Crystal  Space group  Case  Theory  Remark  Result
Au6Ag  C2/m  (001) surface, 12.7 Å film  DFT (PBEsol)  -  electron work function 5.05 eV
ZnGeHf2O6  R3  -  DFT (PBE)  doubtful: it includes the strain energy of another functional's geometry  formation enthalpy -2.42 eV/atom